Within DFT-r2SCAN, neutral Va<sub>O</sub> in KGaTeO<sub>5</sub> (No. 2) is found to have an energy of a vacancy of the most electronegative element of 2.24 eV and a change of the net moment by a vacancy of 0.00 μB.